Calculated properties

When Va_Si× in Ta₄CoSi (space group P4/mcc, tetragonal) (cell size N_atoms = 24) is calculated with hybrid DFT (HSE06), the DOS near E_F (about ±0.4 eV) is 0.569 states/eV per atom.
When the (10-10) surface of Ca3IrAl3Si2 (space group P-62m) (5.9 Å film) is calculated with r²SCAN+rVV10, the DOS near E_F (about ±0.2 eV) is 1.150 states/eV per atom.